Calculated properties

| Compound | Space group | Theory | TDDFT principal electron energy-loss peak position [eV] |
|---|---|---|---|
| aluminum diboride | P6/mmm, hexagonal | time-dependent r2SCAN | 22.6 |
| MgScCrS4 | Imma, orthorhombic | time-dependent r2SCAN | 20.0 |
| MoRe3B4 | P-6m2 | time-dependent r2SCAN | 27.0 |
| CoSi3 | P-3m1, trigonal | time-dependent r2SCAN | 19.8 |
| WOsB4 | P-6m2, hexagonal | time-dependent r2SCAN | 26.7 |
| Tb4CO3 | P2/c, monoclinic | time-dependent r2SCAN | 37.2 |
| W2ReB2C2 | P63mc | time-dependent r2SCAN | 27.8 |
| Rh2B | P42/mnm, tetragonal | time-dependent r2SCAN | 28.4 |
| Re5RuB2 | Amm2, orthorhombic | time-dependent r2SCAN | 29.4 |
| Li2AcAlS4 | I-42m, tetragonal | time-dependent r2SCAN | 19.5 |
| ScWC2 | R-3m, rhombohedral | time-dependent r2SCAN | 23.5 |